{"compound": "(211) HoRh4Si2 surface", "space_group": "#62", "method": "DFT (r2SCAN)", "work function [eV]": 4.0}